α-cristobalite SiO$_{2}$(101) with 4.9 Q³ silanols/nm², Al atom (in C9H23Al2O2; bonded to 2 O and 2 C) of the adsorbed product of the step O-SiMe3* + [AlMe2(OiPr)]2 → O-Al2Me3(OiPr)2* + SiMe4 (earlier: SiMe3(NMe2) binds at O-H and loses NMe2 as HNMe2), coverage 0.61 per nm² / r²SCAN ΔSCF on r²SCAN+rVV10 geometries (remark: not checked against measurements; the product may have lower forms) / core-level Al 2p3/2 binding-energy shift (relative to Al bonded to 2 O and 2 C in gaseous [AlMe2(OiPr)]2): 0.22 eV / initial-state part of the Al 2p3/2 shift (relative to Al bonded to 2 O and 2 C in gaseous [AlMe2(OiPr)]2): 0.74 eV / final-state (screening) part of the Al 2p3/2 shift (relative to Al bonded to 2 O and 2 C in gaseous [AlMe2(OiPr)]2): -0.52 eV
the reaction ZnCl* → Zn* + Cl* on Rh(111) / rev-vdW-DF2 (remark: this method missed its lab check) / forward activation barrier from the adsorbed reactant: 0.18 eV
gaseous RhOBr2, name: dibromooxorhodium / ωB97X-D3(BJ) / ω$_{harm}$ (mode 1 of 6, numbered by increasing wavenumber): 72 cm-1 / ω$_{harm}$ (mode 2 of 6, numbered by increasing wavenumber): 94 cm-1 / ω$_{harm}$ (mode 3 of 6, numbered by increasing wavenumber): 188 cm-1 / ω$_{harm}$ (mode 4 of 6, numbered by increasing wavenumber): 278 cm-1 / ω$_{harm}$ (mode 5 of 6, numbered by increasing wavenumber): 337 cm-1 / ω$_{harm}$ (mode 6 of 6, numbered by increasing wavenumber): 1061 cm-1
splitting of Si(OH)$_{3}$-OH at its Si-O bond by HF with water as the solvent, 1 further explicit water, etchant at 1 mol/L, associative path / LC-ωPBE-D3(BJ)/SMD//B3LYP-D4 (remark: this method missed its lab check) / Gibbs energy change ΔG for forming the prereaction complex from the separated reactants at 25 °C: 24.0 kJ mol⁻¹ / Gibbs free energy of the first transition state (Si-F bond formation and 2 H transfers) relative to the separated reactants at 25 °C: 82.4 kJ mol⁻¹ / ΔG(INT) vs. separated reactants (adduct, 25 °C): 23.1 kJ mol⁻¹ / Gibbs free energy of TS2 (Si–O bond cleavage) relative to the separated reactants at 25 °C: 25.5 kJ mol⁻¹ / product-complex free energy at 25 °C, referenced to the free reactants: -3.5 kJ mol⁻¹
second transition state in the aqueous cleavage of the Si-N bond of Si(NHSiH3)F2-NHSiH3 (a cluster model of silicon nitride) by water, 3 further explicit waters, in pure water, associative path; at this point: H transfer / ωB97M-V/SMD//B3LYP-D4 / Si-N Wiberg bond order (bond to the leaving group): 0.72 / IAO charge on the central Si atom: 1.88 e / charge of the departing N atom in the intrinsic atomic orbital basis: -1.17 e
MoSi$_{2}$ in I4/mmm, Fe-on-Mo substitution (Fe$_{Mo}$) / PBEsol (remark: not checked against measurements) / defect formation energy relative to the lowest-energy Fe site at the Mo-rich limit where a native defect becomes spontaneous: 2.87 eV / defect formation energy relative to the lowest-energy Fe site at the Si-rich limit where a native defect becomes spontaneous: 0.00 eV / relative formation energy of Fe (most stable site = 0) at chemical potentials midway between the two limits: 0.00 eV
amorphous SiCN:H dielectric whose H atomic fraction is 21% (represented by Si$_{46}$N$_{32}$C$_{26}$H$_{28}$), reaction Si-N + H2O → Si-OH + H-N of one molecule with one Si-N bond, at one 1.84 Å bond picked for a low transition state, with the attacked Si bonded to 1 N and 3 C, and the leaving N to 3 Si at angles of 84° and 132° to the bond / r²SCAN+rVV10 (remark: not checked against measurements; the glass is a bond-switching model; this glass's gap and easiest reactions may be those of defects) / insertion energy of the intact molecule from the gas phase to a site beside the bond in the empty glass: -0.47 eV
amorphous In-Ga-Zn oxide (In:Ga:Zn = 2:1:1), Ga atom (bonded to 4 O; 3.07 Å from the defect) at interstitial H (charge -1; as a hydroxyl; nearest metals Ga at 2.5 Å, Ga at 2.6 Å, In at 2.8 Å, Ga at 3.1 Å and Ga at 3.1 Å) / r2SCAN (remark: such values missed their lab check; a learned potential made the glass; it may ionize in a larger cell; metals trap two of the electrons, and in HSE06 such forms are almost never as stable as charge +1; includes a lasting rearrangement of the glass) / ⁷¹Ga quadrupole coupling constant (C_Q): 6.5 MHz / quadrupolar asymmetry parameter η$_{Q}$: 0.12
amorphous phase of In-Ga-Zn-O with 1:4:1 cation stoichiometry, Ga atom (bonded to 4 O at 1.83 to 1.89 Å) (the 2nd highest in coupling of 3 such), defect-free, quenched sample 2 / LAK on r²SCAN geometries (remark: such values missed their lab check; a learned potential made the glass) / ⁷¹Ga quadrupole coupling constant (C_Q): 13.4 MHz
a-InGaZnO$_{4}$ cooled at a rate of 270 × 10¹² K/s, O atom (bonded to 3 In and 1 Ga; 2.68 Å from the defect) at an O vacancy holding one H (charge -1; as H on metal; the missing O was bonded to 2 In, 1 Ga and 1 Zn; nearest metals In at 1.9 Å, Ga at 1.9 Å, Zn at 2.0 Å, In at 2.7 Å and Ga at 3.6 Å) / LAK on r²SCAN geometries (remark: such values missed their lab check; a learned potential made the glass; it may ionize in a larger cell; metals trap two of the electrons, and in HSE06 such forms are almost never as stable as charge +1) / ¹⁷O quadrupole coupling constant (C_Q): 2.92 MHz
gas-phase dissociative ionization e⁻ + AlMe(NMe3) → Al(NMe3)⁺ + CH3 + 2 e⁻ / ωB97M-V//ωB97X-D3(BJ) (remark: not checked against measurements) / thermochemical threshold E$_{th}$(0 K): 7.47 eV
polar orthorhombic Hf$_{0.5}$Zr$_{0.5}$O$_{2}$ whose cation sites are 12.5% Al and 6.25% Ti, with 3.12% of the O sites vacant to compensate, stress-free, one quasi-random Hf13Zr13Al4Ti2O62 cell, single domain, axis 1 the long one and 3 along the polarization as counted from fluorite / HSE06 (remark: not checked against measurements; the polar phase is strongly distorted; a more distorted form of the stress-free polar phase is lower) / stiffness tensor element c$_{44}$: 73 GPa / stiffness tensor element c$_{55}$: 33 GPa / stiffness tensor element c$_{66}$: 78 GPa
amorphous phase of In-Ga-Zn-O with 5:1:6 cation stoichiometry, O atom (neighbours Zn at 1.89 Å (which has 4 O), Zn at 1.91 Å (4 O), Zn at 2.07 Å (3 O), In at 2.21 Å (7 O); 2.88 Å from the defect) at an O vacancy (charge 0; the missing O was bonded to 1 In and 3 Zn; nearest metals In at 1.5 Å, Zn at 1.5 Å, Zn at 2.4 Å, Zn at 2.9 Å and In at 3.5 Å) / r²SCAN ΔSCF (remark: not checked against measurements; a learned potential made the glass; it may ionize in a larger cell) / O 1s BE shift vs. mean O BE of the defect-free film: 0.05 eV
HfZrO4 in Pc, interstitial Cu, an ordered alloy, in the lowest form on its migration path / HSE06 (remark: a rival form or path lies close; not checked against measurements) / lowest principal value of the elastic dipole tensor for q = +1, E$_{F}$ = E$_{VBM}$ (positive = expansive): 9.9 eV / intermediate principal value of the elastic dipole tensor (positive = expansive) for charge state +1, Fermi level at the VBM: 10.7 eV / P$_{max}$(q = +1, E$_{F}$ = E$_{VBM}$), largest eigenvalue of the elastic dipole tensor (positive = expansion): 16.2 eV
reaction cyclo[CH(SiCl)CHCHCHCH]* → (Cp)* + SiCl* on Ni/Si-terminated NiSi(010) (axes b < a < c) / rev-vdW-DF2 / d$_{TS}$(Si-C), breaking bond: 2.60 Å / ν‡ (magnitude of the imaginary frequency, fixed slab): 274 cm-1 / Bader charge on the adsorbate in the transition state (net): -1.11 e / zero-point vibrational energy correction to the forward reaction barrier: -0.05 eV
m-phase ZrO$_{2}$ (P21/c) with a tin content of 12.5% of all cations, stress-free, one quasi-random Zr28Sn4O64 cell / r²SCAN+rVV10 / theoretical density: 6.004 g/cm³ / effective IR-active phonon frequency: 345 cm-1